With DFT (r2SCAN), we obtain for Ca15Rh(O2)16 (C2) (remark: the magnetic order is undecided) a net spin moment of 0.06 μB/atom. Calculations on orthorhombic AlTm3O6 (Cmc21) with DFT (r2SCAN) yield a formation energy per atom of -3.83 eV/atom. Calculations on a (001) slab of orthorhombic Hf2ScCaN4 (Imma) with DFT (r2SCAN) yield a surface formation energy of 1.32 J m⁻². With DFT (r2SCAN), we obtain for a (203) slab of tetragonal Zr2O3 (P42/nmc) a surface formation energy of 1.61 J m⁻². With DFT (r2SCAN), we obtain for orthorhombic AlFeCdCaO5 (P212121) a theoretical E_g of 1.41 eV. Calculations on the H interstitial (H(i)) in monoclinic ordered CsSe0.5S0.5 (P21/c) with r2SCAN+rVV10, against HSE06's band edges yield a deepest defect level measured from the nearest band edge of 1.16 eV, an E_C − E_D of 1.91 eV and an acceptor level above the VBM of 1.16 eV. With DFT (r2SCAN), we obtain for tetragonal Th3Te (P4/nmm) a formation energy per atom of -0.45 eV/atom. Calculations on triclinic BiNaSiO5 (P-1) with DFT (r2SCAN) yield a D_calc of 5.54 g/cc, an energy above the lowest-energy combination of other phases of 43 meV/atom and a cohesive energy of 4.70 eV/atom.